1. HfZrAg2 (space group P4mm), (110) surface, 9.7 Å film: r2SCAN+SOC workfunction 4.23 eV
2. BaAlGaB2O7 (space group R3, #146): MACE-MPA-0+D3(BJ) (machine-learned potential) volume 15.5 Å³ per atom
3. HfTi3Al2C2 (space group P3m1, #156), Nb-for-Ti substitution (site 3 of 3), sublattice concentration 1/12: r2SCAN+SOC electronic density of states near the Fermi level (within about 0.4 eV) 0.349 states/eV per atom
4. (010)-oriented La3NiSi3 surface (space group Imm2, #44), 4.3 Å thick: SevenNet-l3i5 (machine-learned potential) surface energy γ 0.97 J/m²